PET-OMat-S (machine-learned potential) predicts that CrMoSb4 in Cm ((001) biaxial strain, ε = -1.2%) has a volume per atom of 20.7 Å³/atom.